DFT results

crystal, space group, functional, result
Pd2Pt3Cu2, C2/m, DFT (r2SCAN), resistivity times mean free path along worst axis 13.9 ×10⁻¹⁶ Ω m²
La₄GaTe₃, "P2/c, #13", r²SCAN+rVV10, states at Fermi level with spin-orbit coupling 0.38 per eV per atom
MnTi₅(PO₄)₆, "P1, #1", r²SCAN+U shifted to the HSE06 gap, refractive index at long wavelengths 1.96; electronic permittivity 3.86; refractive index at 589 nm 1.75; birefringence at long wavelengths 0.362; birefringence at 589 nm 0.410; onset of direct absorption at 1 per μm 1.38 eV
La₃NiPt₈, "Cm, #8", DFT (r2SCAN), states at the Fermi level 0.60 per eV per atom